compound, symmetry, case, method, result
InSiS3, P-31m, -1% biaxial strain in the (0001) plane, HSE06+D3, length of lattice vector a 6.126 Å; c lattice constant 6.728 Å; density 3.631 g/cm3; avg. NN distance rNN 2.227 Å; minimum first-shell distance around In 2.647 Å; longest In–X distance (X = first-shell neighbor) 2.647 Å
V2FeNi9, Immm, -, DFT (PBEsol), electronic DOS in a window of about ±0.4 eV centered on the Fermi energy 0.995 states/eV per atom; spin polarization near the Fermi level -9.08 %; Voigt–Reuss–Hill shear modulus 108.1 GPa; polycrystalline Young's modulus (Hill) 281.0 GPa; highest Γ-point phonon frequency of the simulation cell 279.2 cm^-1; largest on-site spin moment 2.731 μ_B